Computed values

Within LAK on r²SCAN geometries, an O atom (bonded to 2 In and 2 Zn at 1.98 to 2.36 Å) in low-density amorphous InGaZnO$_4$ (5.24 g/cm³) (quenched structure 3, no defects) (remark: such values missed their lab check; a learned potential made the glass; the sign means little, as η is near 1) is found to have a nuclear quadrupole coupling constant C_Q of ¹⁷O of 2.33 MHz.